Calculations on an ultrathin sheet of NiSe with DFT (PBEsol) yield a net spin moment of 0.41 Bohr magnetons per atom.
Calculations on cubic Mn3AlSi (space group #221) (at 10 GPa) with DFT (PBE) yield a net spin moment of 1.53 Bohr magnetons per atom.
Calculations on Mn2SeTe (space group P3m1) with rev-vdW-DF2 (remark: not the ground state) yield a net spin moment of 2.48 Bohr magnetons per atom.
With PBE+U, we obtain for cubic Eu6Ru12PdZn4 (space group #229) a net spin moment of 1.53 Bohr magnetons per atom.
Calculations on L10 MnPd (space group #123) (sheared by +1.5% between the [100] and [001] axes) with DFT (PBE) yield a net spin moment of 0.00 Bohr magnetons per atom.
With DFT (PBEsol), we obtain for rhombohedral AgCrS2 (space group #160) (+1.5% strain along [1-100], no Poisson relaxation) a net spin moment of 0.75 Bohr magnetons per atom.
With DFT (PBEsol), we obtain for Bh CoPt (space group #187) (at 6 GPa) a net spin moment of 1.10 Bohr magnetons per atom. In the lab, CoPt (L1_0, P4/mmm) at ambient pressure shows a saturation moment per atom of 0.95 μB (sample only partially ordered, neutron diffraction).
Calculations on Na4FeNi2O6 (space group C2/m) with PBE+U yield a net spin moment of 0.31 Bohr magnetons per atom.